DFT results

Formula & Space group & Case & Method & Nearest-neighbour C–Te distance, charge state +1 [angstrom] & Displacement of C from the lattice site in charge state +1 [angstrom] & Nearest-neighbour C–Te distance, charge state 0 [angstrom] & Displacement of C from the lattice site in charge state 0 [angstrom] & Nearest-neighbour C–Te distance, charge state -1 [angstrom] & Displacement of C from the lattice site in charge state -1 [angstrom] \\
\hline
BiSbTe3 & P2/m & C on Sb's site, an ordered alloy & HSE06 & 2.06 & 1.36 & 2.09 & 1.30 & 2.23 & 0.57 \\